First-principles data

Task: estimate the r2SCAN+rVV10 result for Hf₀.₅Zr₀.₅O₂ (polar orthorhombic Pca2₁) doped with Sr on 6.25% of the cation sublattice and charge-balanced by vacancies on 3.12% of O sites ((111) film, +2% biaxial strain, Hf₁₅Zr₁₅Sr₂O₆₂ SQS cell, homogeneous polarization switching with polar and spacer layers interchanged).
Answer: V/N_cation at the transition state 34.55 Å^3 and calculated band-gap energy (at the transition state) 4.28 eV

Q: What does r2SCAN+rVV10 give for Hf₀.₅Zr₀.₅O₂ in the polar orthorhombic Pca2_1 structure with S substituted on 6.25% of the anion sites (zero external stress, one special quasi-random Hf₁₆Zr₁₆O₆₀S₄ cell, domain-wall-free switching with interchange of the spacer and polar layers)?
A: The V/N_cation at the transition state is 37.58 Å^3 and the calculated band-gap energy (at the transition state) is 3.06 eV.

Task: estimate the r2SCAN+rVV10 result for wurtzite Zn0.67Mg0.33O with La on 8.33% of the cation sites and compensating vacancies on 4.17% of the cation sites (stress-free, one quasi-random Zn26Mg16La4O48 cell, uniform polarization reversal through the layered hexagonal structure) (remark: includes an atom's hop to another site).
Answer: V/N_cation at the transition state 23.70 Å^3, c/a ratio at the transition state 1.312 and calculated band-gap energy (at the transition state) 2.00 eV

Task: estimate the r2SCAN+rVV10 result for polar orthorhombic (Pca21) Hf0.5Zr0.5O2 with Ce on 6.25% of the cation sites ((001) film at +3% biaxial strain, one quasi-random Hf15Zr15Ce2O64 cell, uniform polarization reversal through the tetragonal structure) (remark: the tetragonal structure is no minimum here, so the path may pass by others).
Answer: V/N_cation at the transition state 35.66 Å^3 and calculated band-gap energy (at the transition state) 2.35 eV

Task: estimate the r2SCAN+rVV10 result for titanium-doped wurtzite Zn₀.₆₇Mg₀.₃₃O (4.17% of the cation sites) with 4.17% compensating cation vacancies (σ = 0, Zn₂₈Mg₁₆Ti₂O₄₈ SQS (one configuration), homogeneous P reversal, wurtzite → h-BN-like → inverted wurtzite).
Answer: V/N_cation at the transition state 22.60 Å^3, c/a ratio at the transition state 1.362 and calculated band-gap energy (at the transition state) 2.35 eV

Task: estimate the r2SCAN+rVV10 result for polar orthorhombic ZrO₂ (space group Pca2_1) with 3.12% of the cations replaced by Ba and 3.12% by Mo (zero external stress, single Zr₃₀BaMoO₆₄ SQS cell, lowest-lying free (unconstrained) switching path found, 32-f.u. cell).
Answer: V/N_cation at the transition state 34.70 Å^3 and calculated band-gap energy (at the transition state) 2.57 eV

Task: estimate the r2SCAN+rVV10 result for wurtzite GaN with Ca on 8.33% of the cation sites and Hf on 8.33% of the cation sites ((0001) film at +2% biaxial strain, one quasi-random Ga40Ca4Hf4N48 cell, lowest unconstrained path found for polarization reversal in 48 formula units).
Answer: V/N_cation at the transition state 24.89 Å^3, c/a ratio at the transition state 1.560 and calculated band-gap energy (at the transition state) 1.84 eV

Q: What does r2SCAN+rVV10 give for cubic zinc-blende GaN with 25% of the cations substituted by Be and 25% by Hf (cell and ions relaxed to zero stress, single Ga₂₄Be₁₂Hf₁₂N₄₈ SQS cell)?
A: The crystal volume per cation-sublattice site is 22.56 Å^3.